Computed values

- Y2VPt3Si4 in P-4m2: r2SCAN d(log moment)/d(log volume) 1.23, bulk modulus B 154 GPa
- tetragonal Hf-Fe-Zn compound Hf4Fe3Zn in P4/mmm, no. 123: r2SCAN d(log moment)/d(log volume) 2.90, bulk modulus B 137 GPa
- orthorhombic Yb-Au compound YbAu3 in Pmmn, no. 59: r2SCAN d(log moment)/d(log volume) -0.42, bulk modulus B 100 GPa
- A-site-ordered perovskite NaCu3Ru4O12: r2SCAN d(log moment)/d(log volume) 0.81, bulk modulus B 237 GPa